Ba2TiCuN (P4/mmm) by MACE-MPA-0 (machine-learned potential) → Hill-averaged shear modulus G_H 21.28 GPa, E_VRH 54.12 GPa, elastic stiffness constant C11 73.77 GPa, elastic stiffness constant C12 8.99 GPa, elastic stiffness constant C13 14.97 GPa, elastic stiffness constant C33 151.1 GPa
BaFe2C2 (I4/mmm) by AM05 → D(E) averaged from about 0.2 eV below to about 0.2 eV above E_F 0.649 states/eV per atom
CZTS (Cu₂ZnSnS₄) (P4̄2m), biaxially strained by -2.4% in the (001) plane by r2SCAN → lattice parameter a 5.276 angstrom, cell parameter along the c axis 5.584 angstrom, crystal density 4.694 g/cm^3, average nearest-neighbor distance 2.308 angstrom, shortest Sn–neighbor distance in the first coordination shell 2.430 angstrom, distance from Sn to its farthest first-shell neighbor 2.430 angstrom; vs measured: unstrained Cu2ZnSnS4 (I-4): density = 4.404 g/cm³ (single crystal)
lithium tetraselenophosphate (Li₃PSe₄) (I4̄2m) by r2SCAN → lowest zone-centre optic mode frequency (negative when imaginary) 56.09 cm-1, mean clamped-ion dielectric constant 4.647, isotropically averaged refractive index n(λ → ∞) 2.156, birefringence Δn (n_e − n_o) 0.080